Computed values

Q: What does transition-state theory on r²SCAN+rVV10 give for the reaction HfCp(NMe2)3 → C11H22HfN3* + H* (by C-H scission; HfCp(NMe2)3 = (cyclopentadienyl)tris(dimethylamido)hafnium) at a full inhibitor layer of thiophene (bound by thiophene → C4H4S*; 2.5 per nm²) on bare Ru(0001) (1.57 nm² cell, gas at 10 Pa) (remark: not checked against measurements; assumes that the H is carried off; with estimated vibrations)?
A: The log10 of the net rate per site in s⁻¹ at 150 °C, ignoring competing reactions is -1.8, the log10 of the net rate per site in s⁻¹ at 250 °C, ignoring competing reactions is -2.8 and the log10 of the net rate per site in s⁻¹ at 350 °C, ignoring competing reactions is -3.5.

Q: What does optB88-vdW on rev-vdW-DF2 geometries give for an ordered monolayer of the alcohol C12H26O (R-OH → RO* + ½ H2, R = dodecyl) on bare Cu(111) (5.21 molecules per nm², 2 per cell) (remark: this kind of calculation missed its lab check; such changes were mostly too negative; noisy by about 0.05 eV)?
A: The work-function modification Δϕ due to the coating is -1.50 eV.

Q: What does r²SCAN+rVV10 give for pseudomorphic iron on niobium (110) (3 atomic layers)?
A: The Φ is 4.12 eV, the closest film–substrate contact to Nb, first film layer is 2.61 Å, the QTAIM (Bader) charge per atom of the first layer is -0.22 e, the abs(m$_s$) per atom in the topmost layer, Hirshfeld partitioning is 3.16 μ_B and the d-band center of the top layer relative to the Fermi level is -1.20 eV.

Task: estimate the B2GP-PLYP-D3(BJ)//ωB97X-D3(BJ) result for CoCl(OH)(g) dissociating to CoCl(g) and OH(g) (remark: not checked against measurements; spin-contaminated; an electronic state is unsure).
Answer: bond strength (BDE, 0 K) 4.53 eV